First-principles data

| compound | symmetry | system | theory | remark | highest-frequency Γ mode without LO–TO splitting [cm^-1] | expt. |
|---|---|---|---|---|---|---|
| NbScO4 | No. 216 | - | vdW-DF3-opt1 | without LO-TO splitting | 972 | - |
| AlGaScN3 | No. 107 | (110)-plane biaxial strain: +1.5% | DFT-PBEsol | without LO-TO splitting | 685 | - |
| SnO2 | Pnma | - | DFT-r2SCAN | without LO-TO splitting | 760 | SnO2 (rutile, P42/mnm): highest zone-centre phonon 782 cm⁻¹ (single crystal, B2g) |
| ordered Al2Sn0.5Si0.5Te | No. 82 | - | DFT-r2SCAN | without LO-TO splitting | 431 | - |
| YAgTe2 | P-3m1 | - | DFT-HSE06 | without LO-TO splitting | 183 | - |
| K3Rb3TeS2Se3 | No. 146 | ε = +1.5% along [1-100], all other strain components zero | DFT-HSE06 | without LO-TO splitting | 372 | - |
| Ca2ZrSnN4 | P2/m | at 2 GPa | DFT-HSE06 | without LO-TO splitting | 643 | - |
| Cu4SrP2 | No. 166 | - | DFT-PBEsol | without LO-TO splitting | 298 | - |
| MoZnSrBaO6 | No. 216 | - | DFT-HSE06 | without LO-TO splitting | 836 | - |
| Fr4AuBr3 | Cmmm | - | DFT-PBEsol | without LO-TO splitting | 80 | - |
| ordered Sc0.25In0.25Al0.5N | No. 12 | - | PET-OMat-S (machine-learned potential) | without LO-TO splitting | 631 | - |
| ScBaSe2F | No. 123 | - | PET-MAD-S 1.6 (machine-learned potential) | without LO-TO splitting | 342 | - |
| ordered In0.5Ga0.25Al0.25S | No. 82 | - | DFT-r2SCAN | without LO-TO splitting | 441 | - |
| ScAuS2 | No. 166 | - | SG4 | without LO-TO splitting | 419 | - |
| GeBiTe3 | R-3 | - | HSE06+D3(BJ) | without LO-TO splitting | 301 | - |
| Hf4C2AsTe | No. 187 | - | DFT-PBEsol | without LO-TO splitting | 550 | - |
| ordered Al3Mo0.5W0.5Co2 | No. 139 | keeping the Ti6MoWCo4 lattice | PET-OMat-S (machine-learned potential) | without LO-TO splitting | 374 | - |
| cubic double perovskite BiInCs2Cl6 | - | - | DFT-r2SCAN | without LO-TO splitting | 246 | - |
| brookite TiO2 | Pbca | +4.5% shear strain between [100] and [001] | DFT-HSE06 | without LO-TO splitting | 884 | unstrained TiO2 (rutile, P42/mnm): highest zone-centre phonon 826 cm⁻¹ (Raman-active B2g mode) |
| GaRu2Cr | No. 225 | - | DFT-PBEsol | without LO-TO splitting | 241 | - |
| β-AuSe | - | - | HSE06+D3(BJ) | without LO-TO splitting | 236 | - |
| AlGa2PSb2 | No. 119 | - | DFT-HSE06 | without LO-TO splitting | 290 | - |
| V6C3N2 | C2/m | - | PET-OMAD-S (machine-learned potential) | without LO-TO splitting | 825 | - |
| AlCuTe2 | No. 160 | - | DFT-r2SCAN | without LO-TO splitting | 374 | - |
| PbCuSr | No. 109 | keeping the SrCuGe lattice | DFT-HSE06 | without LO-TO splitting | 244 | - |
| VLiMgO4 | No. 63 | - | DFT-PBEsol | without LO-TO splitting | 905 | - |
| GaCu2CaGe | No. 107 | - | PET-OMat-S (machine-learned potential) | without LO-TO splitting | 212 | - |
| NiRh2ZnC | No. 123 | - | DFT-HSE06 | without LO-TO splitting | 522 | - |
| Ga2CaB2O7 | No. 155 | P = 2 GPa | DFT-r2SCAN | without LO-TO splitting | 1285 | - |
| ZnBa2Ge | No. 160 | - | PET-OMat-S (machine-learned potential) | without LO-TO splitting | 187 | - |
| BeCd3S4 | I-42m | - | DFT-PBEsol | without LO-TO splitting | 505 | - |
| Tl3TeBr | No. 12 | - | DFT-HSE06 | without LO-TO splitting | 100 | - |